formula & space group & case & functional & remark & result \\
\hline
trigonal ZrPtSe$_{4}$ & P-3m1 & - & DFT-LDA & - & DOS within ~0.2 eV of E$_{F}$ 0.186 states/eV per atom \\
HfTe2 & P-3m1 & -1.5% uniaxial strain along [1-100] & optB88-vdW & - & DOS within ~0.2 eV of E$_{F}$ 0.176 states/eV per atom; mean magnitude of the group velocity on the Fermi surface 3.914 10⁵ m/s; total energy per atom referenced to zero strain 1.708 meV/atom; uniaxial stress σ (positive in tension) -1.175 GPa \\
Co2AgCu2 & R-3m & +2.4% biaxial strain in the (0001) plane, other dimensions held & PW91 & - & DOS within ~0.2 eV of E$_{F}$ 0.596 states/eV per atom; spin polarization around the Fermi energy -49.70 %; largest single-site spin moment (m$_{max}$) 1.721 μ_B \\
BiInN2 & P4/mmm & - & LAK & - & DOS within ~0.2 eV of E$_{F}$ 0.157 states/eV per atom; mean magnitude of the group velocity on the Fermi surface 6.933 10⁵ m/s \\
monoclinic TaWMo$_{2}$ & P2/m & +1% biaxial strain parallel to (001) & RPBE & - & DOS within ~0.2 eV of E$_{F}$ 0.426 states/eV per atom; mean magnitude of the group velocity on the Fermi surface 7.146 10⁵ m/s; total energy per atom referenced to zero strain 4.286 meV/atom; mean biaxial stress (tension positive) 3.897 GPa \\
orthorhombic WTi$_{3}$Si$_{4}$ & Pmm2 & uniaxially strained by -4.5% along [001] & GGA-PBE & - & DOS within ~0.2 eV of E$_{F}$ 0.554 states/eV per atom; total energy per atom referenced to zero strain 11.38 meV/atom; uniaxial stress σ (positive in tension) -4.585 GPa \\
Heusler TiFe$_{2}$Sn & - & under biaxial strain of -1.5% in the (001) plane, other dimensions fixed & GGA-PBEsol & doubtful & DOS within ~0.2 eV of E$_{F}$ 0.129 states/eV per atom \\
cubic Ca$_{3}$Pb & Pm-3m & uniaxially strained by -0.8% along [001] & GGA-PBE & doubtful & DOS within ~0.2 eV of E$_{F}$ 0.297 states/eV per atom \\
cubic elemental silver & Fm-3m & at 12 GPa & SCC-DFTB (tight binding) & - & DOS within ~0.2 eV of E$_{F}$ 0.309 states/eV per atom; mean magnitude of the group velocity on the Fermi surface 12.29 10⁵ m/s \\
orthorhombic Mn$_{3}$AuZn$_{2}$ & Cmmm & uniaxially strained by -0.8% along [001] & WC & - & DOS within ~0.2 eV of E$_{F}$ 0.847 states/eV per atom; spin polarization around the Fermi energy -59.57 %; largest single-site spin moment (m$_{max}$) 3.277 μ_B \\
B32 LiIn & - & - & PBEsol+SOC & - & DOS within ~0.2 eV of E$_{F}$ 0.225 states/eV per atom; mean magnitude of the group velocity on the Fermi surface 5.727 10⁵ m/s \\
tetragonal TiTaC$_{2}$ & P4/mmm & under uniaxial strain of +2% in the [100] direction, other dimensions fixed & GGA-PBEsol & - & DOS within ~0.2 eV of E$_{F}$ 0.302 states/eV per atom; mean magnitude of the group velocity on the Fermi surface 6.784 10⁵ m/s; total energy per atom referenced to zero strain 7.418 meV/atom; uniaxial stress σ (positive in tension) 11.08 GPa \\